* [Hf(C6H4O2)2(H2O)3] in water, pentagonal bipyramidal, singlet, ligand bound by 4 phenolic O; ligand, in any protonation state: catecholate: B3LYP-D4/C-PCM with 12 explicit outer waters mean Hf–O bond length to the ligand's phenol group 2.143 angstrom, average hafnium–water bond length 2.228 angstrom, no. of H-bonds donated to outer H₂O 6, number of hydrogen bonds accepted from outer-sphere water molecules 6